First-principles data

Within r²SCAN, L10 FePd is found to have an average linear thermal expansion coefficient at room temperature of 14.4 ppm/K, a coefficient of thermal expansion at room temperature in the full quasiharmonic approximation of 17.6 ppm/K, an electronic component α_e of the coefficient of thermal expansion of 0.2 ppm/K, an average Gruneisen parameter at room temperature of 2.58, a (∂P/∂T)_V at room temperature of 7.5 MPa/K and a zero-point lattice expansion ΔV/V of 0.48 % of volume.